crystal; symmetry; system; method; remark; result
tetragonal Ta8Zn intermetallic; I4/mmm, No. 139; neutral V_Ta defect (next to 12 Ta and 2 Zn), 27-site supercell; SOGGA; -; D(E) averaged from about 0.4 eV below to about 0.4 eV above EF 1.041 states/eV per atom
ErAu2In; Fm-3m; -; DFT-PBEsol; doubtful; "D(E) averaged from about 0.4 eV below to about 0.4 eV above EF 1.552 states/eV per atom; spin polarisation of the electronic states near the Fermi level -74.23 %"
rhombohedral SrCa2Mg9 intermetallic; R-3m, No. 166; -; DFT (r2SCAN); -; D(E) averaged from about 0.4 eV below to about 0.4 eV above EF 0.560 states/eV per atom
copper (Cu); -; substitutional vanadium, 3.7% V doping; hybrid DFT (HSE06); -; "D(E) averaged from about 0.4 eV below to about 0.4 eV above EF 0.279 states/eV per atom; spin polarisation of the electronic states near the Fermi level 2.76 %; cell spin magnetic moment 3.098 μ_B; largest on-site spin moment 2.456 μ_B"
B2 WMo; Pm-3m; -; revTPSS; -; D(E) averaged from about 0.4 eV below to about 0.4 eV above EF 0.540 states/eV per atom
monoclinic B1 C1 La6 Mg4; C2/m, No. 12; -; mBEEF; doubtful: the average over energy may be far from the value at the Fermi level itself, and can even change the other way; D(E) averaged from about 0.4 eV below to about 0.4 eV above EF 0.873 states/eV per atom
Ti3HfCN3; Amm2; -; WC; -; D(E) averaged from about 0.4 eV below to about 0.4 eV above EF 0.356 states/eV per atom
monoclinic Y7Ga3N2 (yttrium gallium nitride); P2/m, No. 10; -; hybrid DFT (HSE06); -; D(E) averaged from about 0.4 eV below to about 0.4 eV above EF 0.310 states/eV per atom
tetragonal CuAl2Se4 (copper aluminum selenide); P-42m, No. 111; neutral V_Se defect, 28-site supercell; DFT (LDA); -; D(E) averaged from about 0.4 eV below to about 0.4 eV above EF 0.409 states/eV per atom
tetragonal NbVCu2Ge4 (niobium vanadium copper germanide); P4mm, No. 99; Mo_V defect, 1/4 substitution; hybrid DFT (HSE06); -; D(E) averaged from about 0.4 eV below to about 0.4 eV above EF 0.164 states/eV per atom
Ti2C; P-3m1; neutral C vacancy, 27-atom cell; HISS; -; D(E) averaged from about 0.4 eV below to about 0.4 eV above EF 0.536 states/eV per atom
orthorhombic C1 Ge3 Si3 Sn1; Pmm2, No. 25; neutral Ge_Sn defect, 32-site supercell; DFT (r2SCAN); -; D(E) averaged from about 0.4 eV below to about 0.4 eV above EF 0.104 states/eV per atom